First-principles data

| Compound | Case | Method | Remark | Initial-state Ga 1s core-level shift (CLS) from the mean Ga binding energy in the defect-free film [eV] | Initial-state ΔBE(Ga 1s) vs. the same atom without the defect [eV] |
|---|---|---|---|---|---|
| a-InGaZnO4 at a low density of 4.75 g/cm³ | Ga atom (bonded to 4 O; 3.88 Å from the defect) at an O vacancy holding one H (charge +1; as H on metal; the missing O was bonded to 2 Ga and 1 Zn; nearest metals Zn at 2.0 Å, Ga at 2.5 Å, Ga at 3.3 Å, In at 3.6 Å and In at 3.7 Å) | r2SCAN | not checked against measurements; a learned potential made the glass; includes a lasting rearrangement of the glass; without the cell's charged background, about 0.2 eV higher per unit of positive charge; with the core hole its sign may differ | 0.18 | 0.02 |